First-principles data

We ran DFT (PBE) on AuCuSn₂ (Imm2, #44) and found that its unit cell dimension a is 4.348 Å, its unit cell dimension b is 10.69 Å, its lattice parameter c is 7.438 Å, its ρ is 9.563 g/cm³, its average distance from each atom to its closest neighbor is 2.690 Å and its shortest Au–neighbor distance in the first coordination shell is 2.672 Å.
We ran mBJ on GeSi₂N₄ (R3m, #160) ([1-100] axis strained uniaxially by +2.4%) and found that its calculated smallest valence-to-conduction band gap at the same k-point is 3.666 eV.
We ran DFT-LDA on GeHfO₃ (Pm-3m, #221) and found that its average volume per atom is 13 Å^3/atom.
When GaAlP₂ (Pmc2₁, #26) ([001] axis strained uniaxially by +2.4%) is calculated with DFT (PBEsol), the average volume per atom is 21 Å^3/atom.
When MgSnO₃ (R3m, #160) ((0001)-plane biaxial strain: +1%) is calculated with optB88-vdW, the strain energy per atom is 2.799 meV/atom and the average of the two in-plane principal stresses (tension taken as positive) is 3.166 GPa.
When SnGe₂SiO₈ (Pmmm, #47) is calculated with r2SCAN meta-GGA, the ΔHf is -2.0 eV per atom.
We ran MACE-MPA-0 (machine-learned potential) on Ba₈Pb₂AsP (Amm2, #38) (remark: without LO-TO splitting) and found that its highest phonon wavenumber at q = 0 (without LO–TO splitting) is 131 cm⁻¹.
When YAH (YAlO₃) is calculated with DFT (PBE) (remark: doubtful: it includes the strain energy of another functional's geometry), the relative energy vs. the Pm-3m polymorph is -57.48 meV/atom.
We ran PET-OMat-S (machine-learned potential) on RuPtGeSi (P2₁, #4) and found that its lowest ω_opt(Γ) (< 0 if imaginary) is 65.09 cm⁻¹.
When Na₂PdAs₂ (Cmcm, #63) is calculated with DFT (PBE), the ρ is 4.301 g/cm³, the average distance from each atom to its closest neighbor is 2.723 Å, the unit cell dimension a is 5.982 Å, the unit cell dimension b is 13.56 Å, the lattice parameter c is 5.755 Å and the mean radius of the first coordination shell around the sodium site is 3.401 Å.
We ran PBE+U on NaCrO₂ (C2/m, #12) ((001) in-plane biaxial strain of +3%, no out-of-plane cell relaxation) and found that its net magnetization is 0.0 μB/atom.
We ran DFT (PBE) on TiWNi₂Si₄ (P2/m, #10) (under 2 GPa) and found that its maximum first-shell bond length around nickel is 2.463 Å and its dilatation ΔV/V is -1.269 %.